Computed values

TaNiPt4 in Cmmm by DFT-r2SCAN => ε″ (interband, 0.5 eV) 73, ε″ (interband, 0.75 eV) 34, ε″ (interband, 1 eV) 26, ε″ (interband, 1.25 eV) 30, ε″ (interband, 1.5 eV) 40, ε″ (interband, 2 eV) 34
Rh5Ti2Hf in Pbam, no. 55 by DFT-r2SCAN => average Hf Bader charge 1.67 e, average Ti Bader charge 1.52 e, average Rh Bader charge -0.94 e
InCuAg2Se4 in I-42m, no. 121 by DFT-r2SCAN => R at λ = 450 nm 30 %, R at λ = 550 nm 28 %, R at λ = 633 nm 26 %, R at λ = 650 nm 27 %
FeTm6Sb2 in P-62m, no. 189 by r2SCAN+rVV10 => real permittivity ε′ at 633 nm 2.1, ε″(633 nm) 12
Sn3NiMn2 in Cmmm, no. 65 by DFT-r2SCAN => plasma frequency 3.27 eV, square root of the mean-square Fermi velocity 3.78 ×10⁵ m/s, ρ0λ product 18.8 ×10⁻¹⁶ Ω m², ħω_p,min 2.14 eV, highest plasma frequency ωp in any direction 4.02 eV, ρλ product along the best axis 12.4 ×10⁻¹⁶ Ω m²
RhNi2Sc in P4/mmm, no. 123 by DFT-r2SCAN => elastic tensor component C11 234 GPa, elastic tensor component C12 155 GPa, elastic tensor component C13 131 GPa, elastic tensor component C33 221 GPa, elastic tensor component C44 109 GPa, elastic tensor component C66 98.4 GPa
Ca2Au3Bi in P6/mmm by DFT-r2SCAN => Au–Au nearest-neighbor distance 2.72 Å, NN Au–Bi separation 2.87 Å, NN Ca–Au separation 3.25 Å, NN Ca–Bi separation 3.31 Å
AlAu2Mg2 in P4/mbm, no. 127 by DFT-r2SCAN => energy width ΔE of the hyperbolic window 0.00 eV, absorptive part ε2 of the interband dielectric function averaged from 800 to 2500 nm 46